Calculated properties

trigonal WReSe2Te2 [#156]; r²SCAN+D3(BJ); density of states within about 0.2 eV of the Fermi energy 0.614 states/eV per atom